Simulation summary

* fourth transition state in the aqueous cleavage of the Si-N bond of Si(NH2)3-NHSi(CH3)3 (a cluster model of SiCN) by water, 3 further explicit waters, in pure water, associative path; at this point: Si-N breaks: B3LYP-D4/C-PCM Si-N distance (bond to the leaving group) 2.558 Å, magnitude of the imaginary frequency 88 cm-1
* free-standing wurtzite (P6_3mc) GaN(101̄0) slab with 6 cation layers, (2×1) surface cell of 33 Å², 1 H₂O adsorbed per side: r²SCAN+rVV10 (remark: not checked against measurements) surface stress along the cell's 6.37 Å edge (positive if tensile) 2.90 N/m, surface stress perpendicular to the cell's 6.37 Å edge (positive if tensile) 0.72 N/m, magnitude of the shear surface stress along the cell's 6.37 Å edge 0.00 N/m